Computed values

Q: What does r²SCAN+SOC give for the neutral V_Zn defect in monoclinic SnZnSeTe [Cm] (36-atom simulation cell, with respect to the elemental phases) (remark: doubtful: it includes the strain energy of another functional's geometry)?
A: The formation energy E_f is 1.2 eV.

Task: estimate the PET-OMAD-S (machine-learned potential) result for the neutral V_Cu defect in monoclinic K4AuCuAs2 [C2/m] (32-atom simulation cell, with respect to the elemental phases).
Answer: formation energy E_f 0.7 eV

Q: What does SevenNet-l3i5 (machine-learned potential) give for the neutral Rh_Pt defect in cubic Fe4RhPt [F-43m] (24-atom simulation cell, with respect to the elemental phases)?
A: The formation energy E_f is 0.3 eV.

Q: What does PBEsol give for the neutral V_Ga defect in trigonal BaMgZn2Ga2 [P-3m1] (24-atom simulation cell, with respect to the elemental phases) (remark: doubtful)?
A: The formation energy E_f is 1.2 eV.

Task: estimate the r2SCAN result for the neutral Nb_Ti defect (site 2 of 2) in rhombohedral Ti4NbMo3C4 [R3m] (24-atom simulation cell, with respect to the elemental phases).
Answer: formation energy E_f 0.4 eV

Task: estimate the PBEsol+D3 result for the neutral S_i defect in monoclinic RbKSb2S4 [C2] (32-atom simulation cell, with respect to the elemental phases) (remark: doubtful: it includes the strain energy of another functional's geometry).
Answer: formation energy E_f 0.3 eV

Q: What does HSE06 give for a neutral Sc vacancy (4-fold site) in Sc5CuS8 [F-43m] (28-atom cell, from the pure elements) (remark: doubtful: it includes the strain energy of another functional's geometry)?
A: The formation energy E_f is 8.8 eV.

Task: estimate the r²SCAN+SOC result for a neutral Au vacancy in Ti3AuH3 [Pm-3n] (28-atom cell, from the pure elements) (remark: doubtful: it includes the strain energy of another functional's geometry).
Answer: formation energy E_f 3.7 eV

Task: estimate the r²SCAN+rVV10 result for the neutral V_S defect in hexagonal Sc2TeS [P63/mmc] (32-atom simulation cell, with respect to the elemental phases).
Answer: formation energy E_f 5.4 eV

Task: estimate the PBEsol result for a neutral V vacancy (next to 1 Co and 13 V) in V8Co [I4/mmm] (27-atom cell, Co-rich).
Answer: formation energy E_f 2.6 eV

Q: What does LDA give for a neutral Ba vacancy in Ba2Ag3Al4Sn [P-4m2] (30-atom cell, from the pure elements) (remark: doubtful: it includes the strain energy of another functional's geometry)?
A: The formation energy E_f is 3.8 eV.

Task: estimate the PBEsol result for the neutral V_Co defect (site 3 of 3) in orthorhombic FeCo5Ni12 [Cmmm] (36-atom simulation cell, with respect to the elemental phases).
Answer: formation energy E_f 1.8 eV

Task: estimate the r2SCAN result for a neutral Ta vacancy in Ta2Sn3Se10 [P-1] (30-atom cell, from the pure elements) (remark: doubtful: it includes the strain energy of another functional's geometry).
Answer: formation energy E_f 3.8 eV

Q: What does r²SCAN+SOC give for the neutral Ta_Zn defect in tetragonal TaZnAl2 [P4/mmm] (32-atom simulation cell, with respect to the elemental phases)?
A: The formation energy E_f is 0.1 eV.

Task: estimate the HSE06 result for the neutral V_Sc defect (site 1 of 2) in monoclinic scandium(III) sulfide (Sc2S3) [C2/c] (30-atom supercell, Sc-rich conditions) (remark: doubtful: it includes the strain energy of another functional's geometry).
Answer: formation energy E_f 9.7 eV

Task: estimate the r2SCAN result for a neutral Mg-on-Zn antisite (site 1 of 3) in MgZn7S8 [P3m1] (32-atom cell, from the pure elements).
Answer: formation energy E_f -1.3 eV

Task: estimate the SG4 result for the neutral Zn_Ag defect in monoclinic AgZn4 [C2/m] (30-atom supercell, Zn-rich conditions) (remark: doubtful: it includes the strain energy of another functional's geometry).
Answer: formation energy E_f 0.3 eV

Q: What does PBEsol give for the neutral Y_Pt defect in tetragonal YPt2Cu [P4/mmm] (32-atom simulation cell, with respect to the elemental phases)?
A: The formation energy E_f is 2.4 eV.

Q: What does SevenNet-0 (machine-learned potential) give for the neutral Sr_i defect in monoclinic SrCu12 [C2/m] (26-atom supercell, Cu-rich conditions)?
A: The formation energy E_f is 4.1 eV.

Q: What does HSE06 give for the neutral V_N defect (site 2 of 3) in monoclinic Hf6NbC4N3 [Cm] (42-atom simulation cell, with respect to the elemental phases) (remark: doubtful: it includes the strain energy of another functional's geometry)?
A: The formation energy E_f is 2.2 eV.

Task: estimate the HSE06+D3(BJ) result for the neutral Te_Sb defect (site 2 of 3) in triclinic ScSbSeTe2 [P1] (30-atom simulation cell, with respect to the elemental phases) (remark: doubtful: it includes the strain energy of another functional's geometry).
Answer: formation energy E_f 1.2 eV

Task: estimate the HSE06 result for the neutral V_S defect (next to 3 Cd and 1 Zn) in trigonal CdZn3S3Se [P3m1] (32-atom simulation cell, with respect to the elemental phases) (remark: doubtful: it includes the strain energy of another functional's geometry).
Answer: formation energy E_f 2.3 eV

Q: What does optB86b-vdW give for a neutral In vacancy in InGaB2N4 [I-42m] (32-atom cell, from the pure elements) (remark: doubtful: it includes the strain energy of another functional's geometry)?
A: The formation energy E_f is 3.1 eV.

Q: What does MS1 give for the neutral Al_Nb defect in rhombohedral TiNb2Mo4Al [R-3m] (32-atom simulation cell, with respect to the elemental phases) (remark: doubtful: it includes the strain energy of another functional's geometry)?
A: The formation energy E_f is 0.1 eV.